Calculated properties

| Crystal | Functional | Remark | log10 kb (s⁻¹ per site, unit coverages) at 300 °C |
|---|---|---|---|
| reaction Ru(C2H5)Cp(CO)2* + O* → Ru(C2H5)Cp(CO)* + CO2* on Ru(10-15) | harmonic transition-state theory on r2SCAN+rVV10//rev-vdW-DF2 | the same calculation in rev-vdW-DF2 missed its lab check on barriers; an adsorbate's ring lies on the surface, and has nearly left its metal; a lower path, on which other bonds change too, may exist; a much lower path may exist | -15.1 |
| reaction RhO(MeCp)* → RhO* + (MeCp)* on Rh(100) | harmonic transition-state theory on rev-vdW-DF2 | this method missed its lab check on barriers | 5.3 |